Task: estimate the HSE06 + one-dimensional multiphonon theory result for the magnesium-hydrogen pair (Mg_Al–Hᵢ) in α-Al₂O₃ (overall spin moment 1 μB when the defect charge is -1, 0 μB when it is -2, metastable arrangement when it is -1) (remark: one charge is never the lowest (negative U); the pair isn't bound at some charges; such values missed their lab check badly, and real capture can be far faster).
Answer: direct multiphonon-emission cross section for conduction-band electron capture at 300 K, q = -1 5.2e-16 cm², direct multiphonon-emission cross section for conduction-band electron capture at 150 K, q = -1 1.3e-16 cm², direct multiphonon-emission cross section for conduction-band electron capture at 450 K, q = -1 9.3e-16 cm², direct multiphonon rate coefficient for electron capture at T = 300 K into the defect with initial charge q = -1 9.8e-09 cm³/s and activation energy of the electron capture cross-section near 300 K, charge state -1 0.04 eV

Task: estimate the HSE06 + one-dimensional multiphonon theory result for zinc replacing yttrium (Zn_Y) in bixbyite Y₂O₃ (Y site, CN = 6 (O), d_avg = 2.28 Å, M = 3 μB (q = +2), 2 μB (q = +1), metastable at q = +2) (remark: the same atoms are lower as another defect; the carrier changes its orbital on the way; the host also self-traps holes; from an extrapolated curve; such values missed their lab check badly, and real capture can be far faster).
Answer: hole capture cross-section σp at 300 K via direct multiphonon emission, defect charge q = +1 before capture 2.7e-22 cm², hole capture cross-section σp at 450 K via direct multiphonon emission, defect charge q = +1 before capture 1e-20 cm², hole capture coefficient Cp at 300 K by direct multiphonon capture, initial charge state +1 1.9e-15 cm³/s and thermal activation energy of σp near 300 K, hole capture by the defect in charge state +1 0.26 eV

Q: What does r2SCAN + one-dimensional multiphonon theory with HSE06 coupling give for interstitial arsenic (Asᵢ) in GaAs (overall spin moment 1 μB when the defect charge is 0, 0 μB when it is -1, metastable arrangement when it is 0) (remark: other routes probably dominate; such values missed their lab check badly, and real capture can be far faster)?
A: The direct multiphonon-emission cross section for conduction-band electron capture at 300 K, q = 0 is 3.2e-16 cm².

Task: estimate the DD-r2SCAN + one-dimensional multiphonon theory with HSE06 coupling result for the nitrogen-vacancy pair (N_O–V_O) in bixbyite In₂O₃ in Ia-3 (overall spin moment 1 μB when the defect charge is +2, 0 μB when it is +1, metastable arrangement when it is +1) (remark: one charge is never the lowest (negative U); depends on where the coupling is taken; such values missed their lab check badly, and real capture can be far faster).
Answer: direct multiphonon-emission cross section for conduction-band electron capture at 300 K, q = +2 2.9e-15 cm²

Task: estimate the HISS + one-dimensional multiphonon theory with HSE06 coupling result for interstitial C next to interstitial O in 4H-SiC in P63mc (net spin 1 μB at charge -1 and 0 μB at charge -2) (remark: such values missed their lab check badly, and real capture can be far faster).
Answer: direct multiphonon-emission cross section for conduction-band electron capture at 300 K, q = -1 1.4e-18 cm²

Task: estimate the HSE06 + one-dimensional multiphonon theory result for gold replacing gallium (Au_Ga) in monoclinic Ga₂O₃ (6-fold O-coordinated Ga site, mean distance 2.00 Å, total magnetic moment 1 μB for q = +1 and 0 μB for q = 0) (remark: other routes probably dominate; depends on where the coupling is taken; such values missed their lab check badly, and real capture can be far faster).
Answer: direct multiphonon-emission cross section for conduction-band electron capture at 300 K, q = +1 6.8e-17 cm², direct multiphonon-emission cross section for conduction-band electron capture at 150 K, q = +1 4.8e-17 cm², direct multiphonon-emission cross section for conduction-band electron capture at 450 K, q = +1 1.2e-16 cm², direct multiphonon rate coefficient for electron capture at T = 300 K into the defect with initial charge q = +1 1.5e-09 cm³/s and activation energy of the electron capture cross-section near 300 K, charge state +1 0.03 eV

Task: estimate the HISS + one-dimensional multiphonon theory with HSE06 coupling result for the beryllium-vacancy pair (Be_Ga–V_Ga) in GaN (overall spin moment 3 μB when the defect charge is -1, 2 μB when it is -2, metastable arrangement when it is -2) (remark: the spin is unsure; from an extrapolated curve; such values missed their lab check badly, and real capture can be far faster).
Answer: direct multiphonon-emission cross section for conduction-band electron capture at 300 K, q = -1 1e-24 cm²

Task: estimate the HSE06 + one-dimensional multiphonon theory result for iridium replacing titanium (Ir_Ti) in tetragonal TiSrO₃ (N↑ − N↓ equivalent to 2 μB at q = +1 and 1 μB at q = 0) (remark: the carrier changes its orbital on the way; depends on the cell's size; may include a distortion of the host itself; from an extrapolated curve; other routes probably dominate; such values missed their lab check badly, and real capture can be far faster).
Answer: direct multiphonon-emission cross section for conduction-band electron capture at 300 K, q = +1 5.5e-17 cm², direct multiphonon-emission cross section for conduction-band electron capture at 150 K, q = +1 4.7e-17 cm², direct multiphonon-emission cross section for conduction-band electron capture at 450 K, q = +1 8.4e-17 cm², direct multiphonon rate coefficient for electron capture at T = 300 K into the defect with initial charge q = +1 6.4e-10 cm³/s and activation energy of the electron capture cross-section near 300 K, charge state +1 0.02 eV

Q: What does r2SCAN + one-dimensional multiphonon theory with HSE06 coupling give for the zinc-vacancy pair (Zn_Al–V_N) in AlN (N↑ − N↓ equivalent to 0 μB at q = +2 and 1 μB at q = +1) (remark: such values missed their lab check badly, and real capture can be far faster)?
A: The hole capture cross-section σp at 300 K via direct multiphonon emission, defect charge q = +1 before capture is 8.9e-19 cm².

Q: What does DD-r2SCAN + one-dimensional multiphonon theory with HSE06 coupling give for Pt on Si's site next to Se on Si's site in diamond cubic Si in Fd-3m (net spin 0 μB at charge +2 and 1 μB at charge +1) (remark: such values missed their lab check badly, and real capture can be far faster)?
A: The hole capture cross-section σp at 300 K via direct multiphonon emission, defect charge q = +1 before capture is 1.7e-16 cm².

Task: estimate the HISS + one-dimensional multiphonon theory with HSE06 coupling result for cobalt replacing germanium (Co_Ge) in argutite (GeO₂) (overall spin moment 0 μB when the defect charge is -1, 1 μB when it is -2, metastable arrangement when it is -2) (remark: a lower electronic state was found; a real capture probably passes through an excited state; such values missed their lab check badly, and real capture can be far faster).
Answer: direct multiphonon-emission cross section for conduction-band electron capture at 300 K, q = -1 1e-16 cm²

Task: estimate the DD-r2SCAN + one-dimensional multiphonon theory with HSE06 coupling result for palladium replacing magnesium (Pd_Mg) in MgO (N↑ − N↓ equivalent to 1 μB at q = +1 and 2 μB at q = 0) (remark: the carrier changes its orbital on the way; from an extrapolated curve; other routes probably dominate; such values missed their lab check badly, and real capture can be far faster).
Answer: hole capture cross-section σp at 300 K via direct multiphonon emission, defect charge q = 0 before capture 7e-22 cm²